* Li2MgSiSe4 (I-4): r2SCAN meta-GGA magnetic moment 0.00 μ_B/atom
* monoclinic CaI4Li2 (No. 12): r2SCAN+rVV10 elastic shear modulus 6 GPa, elastic modulus 16 GPa
* trigonal GeLiSbTe3 (No. 156): r2SCAN+rVV10 crystal density 5.85 g/cm^3, ΔE vs. competing phases 34 meV/atom, cohesive energy 3.00 eV per atom
* orthorhombic Al2InN3 (No. 36): r2SCAN meta-GGA bulk modulus B 184 GPa
* tetragonal HgMgSe2 (No. 122): the RPA on the bulk modulus (on r2SCAN's orbitals) RPA bulk modulus 52.2 GPa
* Li2CaAl2Si2 (R-3m): r2SCAN meta-GGA crystal density 2.16 g/cm^3, ΔE vs. competing phases 8 meV/atom, cohesive energy 3.46 eV per atom, DOS(EF) 0.15 per eV per atom
* IrIn2 (Fm-3m), (111) surface: r2SCAN meta-GGA specific surface energy 0.93 J/m^2
* monoclinic BaGe2Rh2 (No. 14): r2SCAN meta-GGA elastic shear modulus 33 GPa, elastic modulus 89 GPa
* cubic BNi6Sc2 (No. 225): r2SCAN meta-GGA ΔEf -0.49 eV per atom
* Ti6Bi2P (P-62m): r2SCAN meta-GGA ΔEf -0.56 eV per atom
* cubic spinel zinc indate: an optimally tuned hybrid (PBE-based, with a spin-orbit correction) computed direct–fundamental bandgap difference (optimally tuned hybrid functional) 0.02 eV
* rhombohedral yttrium(III) iodide(0001) surface (No. 148): r2SCAN+rVV10 specific surface energy 0.10 J/m^2